Computed values

| crystal | functional | remark | result |
|---|---|---|---|
| F-43m ZnS(110) on P21/m TiS3(10-1) | r²SCAN+rVV10 | - | ideal work of separation (W_sep) 0.319 J/m2; shortest interatomic distance across the interface 2.51 Å; interface dipole 0.123 eV |
| Au (100) [Fm-3m]/SrRuO3 (010) [Pnma] stack | r²SCAN+rVV10 | - | ideal work of separation (W_sep) 1.49 J/m2; shortest interatomic distance across the interface 2.28 Å; work function difference (Au minus SrRuO3) 0.536 eV |
| R-3c InF3(01-12) on R3m MoS2(0001) | r²SCAN+rVV10 | - | ideal work of separation (W_sep) 0.292 J/m2; shortest interatomic distance across the interface 2.86 Å; interface dipole 0.213 eV |
| TbHg (110) [Pm-3m]/Ru (10-11) [P6_3/mmc] stack, coincidence cell 4 | r²SCAN+rVV10 | - | ideal work of separation (W_sep) 3.73 J/m2; shortest interatomic distance across the interface 2.65 Å; work function difference (TbHg minus Ru) -1.36 eV |
| I4/mmm Ba2SnO4(001) on I4/mmm Ca4P2O(101), fit 2 | r²SCAN+rVV10 | - | ideal work of separation (W_sep) 1.00 J/m2; shortest interatomic distance across the interface 2.23 Å; interface dipole -1.44 eV |
| NiSi (001) [Pnma]/MoS2 (0001) [R3m] stack | r²SCAN+rVV10 | this method failed a lab check: work of separation | ideal work of separation (W_sep) 0.601 J/m2 |
| TaS2 (0001) [P6_3/mmc]/LaS (100) [Fm-3m] stack | r²SCAN+rVV10 | - | ideal work of separation (W_sep) 2.27 J/m2; shortest interatomic distance across the interface 2.78 Å; work function difference (TaS2 minus LaS) 4.13 eV |
| MoTe2 (0001) [P6_3/mmc]/LiCl (100) [Fm-3m] stack | r²SCAN+rVV10 | - | ideal work of separation (W_sep) 0.231 J/m2; shortest interatomic distance across the interface 3.60 Å; interface dipole -0.0482 eV |